DFT results

compound & space group & method & energy of formation [eV/atom] \\
\hline
CoInF$_{6}$ & R$\bar{3}$ & r2SCAN meta-GGA & -2.47 \\
Sc$_{5}$Sb$_{4}$Te & C2/m & r2SCAN+rVV10 & -1.20 \\
CuMn$_{2}$(PO$_{4}$)$_{2}$ & P$\bar{1}$ & r2SCAN+U & -2.23 \\
NaCu$_{2}$Te$_{2}$ & P$\bar{3}$m1 & r2SCAN+rVV10 & -0.39 \\
A15 V$_{3}$Pt & - & r2SCAN meta-GGA & -0.50 \\
CeCoGe$_{2}$ & Cmcm & r2SCAN meta-GGA & -0.63 \\
ScPd2 & Fddd & r2SCAN meta-GGA & -0.86 \\
Zn2AlO2N & Cmc21 & r2SCAN+rVV10 & -1.73 \\